First-principles data

Zr5In3 in Cmmm, Mg substituting for In (next to 4 In and 8 Zr), 8.33% Mg by HSE12 => D(E) averaged from about 0.4 eV below to about 0.4 eV above E_F 0.589 states/eV per atom
Ti6PdAu in Pm-3, cubic, neutral palladium vacancy defect, periodic cell with 32 atoms by r²SCAN+SOC => D(E) averaged from about 0.4 eV below to about 0.4 eV above E_F 1.131 states/eV per atom
Ni6SiS2 in I4mm by HSE06 => D(E) averaged from about 0.4 eV below to about 0.4 eV above E_F 0.381 states/eV per atom
BaNi4O8 in R-3m, rhombohedral by r2SCAN => D(E) averaged from about 0.4 eV below to about 0.4 eV above E_F 0.389 states/eV per atom, spin polarization near E_F 13.55 %, largest on-site spin moment 1.649 Bohr magnetons
Sr5Au2Ga in Fmmm, orthorhombic, neutral strontium vacancy defect (4-fold site), periodic cell with 32 atoms by HISS => D(E) averaged from about 0.4 eV below to about 0.4 eV above E_F 0.569 states/eV per atom
VPd5As in P4/mmm, tetragonal, phosphorus-for-arsenic substitution, 1-in-4 replacement by r2SCAN => D(E) averaged from about 0.4 eV below to about 0.4 eV above E_F 0.507 states/eV per atom, spin polarization near E_F 56.86 %, total magnetization of the cell 8.589 Bohr magnetons, largest on-site spin moment 2.083 Bohr magnetons
Ir7Ni in Fm-3m, Ru substituting for Ir (next to 12 Ir), 1 in 28 by r2SCAN => D(E) averaged from about 0.4 eV below to about 0.4 eV above E_F 0.852 states/eV per atom, spin polarization near E_F -10.09 %, total magnetization of the cell 11.24 Bohr magnetons, largest on-site spin moment 1.152 Bohr magnetons
Ni3Sn4 in R-3m, rhombohedral, neutral nickel-on-tin antisite defect (6-fold site), periodic cell with 28 atoms by HSE06 => D(E) averaged from about 0.4 eV below to about 0.4 eV above E_F 0.369 states/eV per atom
Sc6Si2Te3Se in P-1, neutral Te-on-Sc antisite (next to 1 Se, 2 Si and 3 Te), 36-atom cell by r²SCAN+SOC => D(E) averaged from about 0.4 eV below to about 0.4 eV above E_F 0.352 states/eV per atom
Rh3NiAl4 in P4/mmm, tetragonal, neutral aluminum-on-nickel antisite defect, periodic cell with 32 atoms by r2SCAN => D(E) averaged from about 0.4 eV below to about 0.4 eV above E_F 0.312 states/eV per atom
Sr4Pd5Zn3 in P-6m2, Hg substituting for Zn (site 2 of 2), 1 in 9 by r2SCAN => D(E) averaged from about 0.4 eV below to about 0.4 eV above E_F 0.364 states/eV per atom
Y2Rh3PdIn2 in P3m1, trigonal, neutral interstitial palladium, periodic cell with 32 atoms by r2SCAN => D(E) averaged from about 0.4 eV below to about 0.4 eV above E_F 0.536 states/eV per atom
TiMoAlN in P-3m1, neutral Mo vacancy, 32-atom cell by SG4 => D(E) averaged from about 0.4 eV below to about 0.4 eV above E_F 0.443 states/eV per atom
Al4Ti3C6 in R-3m, rhombohedral, neutral carbon vacancy defect (next to 3 Al and 3 Ti), periodic cell with 52 atoms by r²SCAN+rVV10 => D(E) averaged from about 0.4 eV below to about 0.4 eV above E_F 0.173 states/eV per atom
ordered Ba0.75Sr0.25Mg in P4/mmm, tetragonal, neutral magnesium vacancy defect (14-fold site), periodic cell with 32 atoms by WC => D(E) averaged from about 0.4 eV below to about 0.4 eV above E_F 0.907 states/eV per atom
TaSe3 in P21/m by rVV10 => D(E) averaged from about 0.4 eV below to about 0.4 eV above E_F 0.199 states/eV per atom
2H-silver by MS0 => D(E) averaged from about 0.4 eV below to about 0.4 eV above E_F 0.286 states/eV per atom
Ca2CuN2 in I4/mmm, tetragonal, neutral copper-on-calcium antisite defect, periodic cell with 25 atoms by LDA => D(E) averaged from about 0.4 eV below to about 0.4 eV above E_F 0.515 states/eV per atom
LiNb4O6 in Pmmm, orthorhombic, neutral lithium-on-niobium antisite defect (site 3 of 3), periodic cell with 33 atoms by r2SCAN (remark: doubtful: the average over energy may be far from the value at the Fermi level itself, and can even change the other way) => D(E) averaged from about 0.4 eV below to about 0.4 eV above E_F 0.184 states/eV per atom
TaRuPt2 in P4/mmm, tetragonal by HSE06 => D(E) averaged from about 0.4 eV below to about 0.4 eV above E_F 0.435 states/eV per atom
Zr4V3N7 in R3m, rhombohedral, scandium-for-zirconium substitution (site 2 of 4), x_Sc = 8.33% by LDA (remark: doubtful: the cells may differ in a second way, such as a distortion that only some of them made, so their differences needn't come from the stated change) => D(E) averaged from about 0.4 eV below to about 0.4 eV above E_F 0.548 states/eV per atom
Sc4CNSe2 in P2/m by LDA => D(E) averaged from about 0.4 eV below to about 0.4 eV above E_F 0.285 states/eV per atom
Ta3WSe8, neutral selenium vacancy defect (site 3 of 4) in a sheet, periodic cell with 36 atoms by HSE06 => D(E) averaged from about 0.4 eV below to about 0.4 eV above E_F 0.257 states/eV per atom
Zr4RuPd in P4/mmm, tetragonal, neutral palladium-on-ruthenium antisite defect, periodic cell with 24 atoms by PBEsol => D(E) averaged from about 0.4 eV below to about 0.4 eV above E_F 0.790 states/eV per atom